Q: What does EAM (force field) give for Co2NiCu2 (No. 71)?
A: The lowest optical-branch frequency at the BZ center (negative for an imaginary mode) is 100.6 cm^-1.

Task: estimate the MACE-MPA-0 (machine-learned potential) result for CoNiAl2 (No. 63).
Answer: lowest optical-branch frequency at the BZ center (negative for an imaginary mode) 130.5 cm^-1

Q: What does PET-MAD-S 1.6 (machine-learned potential) give for Os4Cd3Si3 (C2/m)?
A: The lowest optical-branch frequency at the BZ center (negative for an imaginary mode) is 64.17 cm^-1.

Task: estimate the MACE-MPA-0 (machine-learned potential) result for CoCu (P-6m2).
Answer: lowest optical-branch frequency at the BZ center (negative for an imaginary mode) 109.6 cm^-1

Q: What does Stillinger-Weber (force field) give for Hg4S2SeTe (No. 8)?
A: The lowest optical-branch frequency at the BZ center (negative for an imaginary mode) is 45.86 cm^-1.

Q: What does SevenNet-l3i5 (machine-learned potential) give for LaYSc2O6 (No. 8)?
A: The lowest optical-branch frequency at the BZ center (negative for an imaginary mode) is 82.60 cm^-1.

Task: estimate the LDA result for ordered InP0.5Sb0.5 (No. 156).
Answer: lowest optical-branch frequency at the BZ center (negative for an imaginary mode) 32.15 cm^-1

Task: estimate the PET-MAD-S 1.6 (machine-learned potential) result for Ta2VC3 (No. 71).
Answer: lowest optical-branch frequency at the BZ center (negative for an imaginary mode) 95.26 cm^-1

Task: estimate the MACE-MPA-0+D3(BJ) (machine-learned potential) result for HgSbS3 (P-1).
Answer: lowest optical-branch frequency at the BZ center (negative for an imaginary mode) 18.94 cm^-1

Q: What does PBE give for CdSnO3 (No. 12)?
A: The lowest optical-branch frequency at the BZ center (negative for an imaginary mode) is 67.06 cm^-1.

Task: estimate the PBE result for β-Sn3N4 (P63/m).
Answer: lowest optical-branch frequency at the BZ center (negative for an imaginary mode) 54.90 cm^-1

Q: What does PET-MAD-S 1.6 (machine-learned potential) give for RuC2 (No. 59)?
A: The lowest optical-branch frequency at the BZ center (negative for an imaginary mode) is 110.5 cm^-1.

Task: estimate the PBEsol result for Ru2SnSeS2 (No. 7).
Answer: lowest optical-branch frequency at the BZ center (negative for an imaginary mode) 100.2 cm^-1

Task: estimate the PBEsol result for Mn2IrCoGe2 (No. 187).
Answer: lowest optical-branch frequency at the BZ center (negative for an imaginary mode) 41.39 cm^-1

Task: estimate the PBE+D3(BJ) result for HfSnS2Se2 (No. 6).
Answer: lowest optical-branch frequency at the BZ center (negative for an imaginary mode) 50.99 cm^-1

Q: What does PET-OMat-S (machine-learned potential) give for Ta4VC5 (No. 71)?
A: The lowest optical-branch frequency at the BZ center (negative for an imaginary mode) is 82.67 cm^-1.

Task: estimate the PET-OMat-S (machine-learned potential) result for W2MoSi6 (No. 139).
Answer: lowest optical-branch frequency at the BZ center (negative for an imaginary mode) 109.2 cm^-1

Q: What does PET-OMat-S (machine-learned potential) give for Ni3Sn2Sb2 (C2/m)?
A: The lowest optical-branch frequency at the BZ center (negative for an imaginary mode) is 87.86 cm^-1.

Q: What does PBEsol give for AuInTe2 (P3m1)?
A: The lowest optical-branch frequency at the BZ center (negative for an imaginary mode) is 21.07 cm^-1.

Task: estimate the PBEsol result for VBGe2 (No. 156).
Answer: lowest optical-branch frequency at the BZ center (negative for an imaginary mode) 144.6 cm^-1

Task: estimate the PBEsol result for Al5InP6 (No. 8).
Answer: lowest optical-branch frequency at the BZ center (negative for an imaginary mode) 80.72 cm^-1

Task: estimate the SevenNet-0 (machine-learned potential) result for VFeB2 (No. 38) (remark: doubtful: it relaxed to a cell whose proportions differ from the given one's by over 8%).
Answer: lowest optical-branch frequency at the BZ center (negative for an imaginary mode) 153.1 cm^-1

Task: estimate the PBEsol result for Ti2WGe6 (C222).
Answer: lowest optical-branch frequency at the BZ center (negative for an imaginary mode) 92.16 cm^-1

Task: estimate the PBE result for NiAgIn4 (I422).
Answer: lowest optical-branch frequency at the BZ center (negative for an imaginary mode) 52.13 cm^-1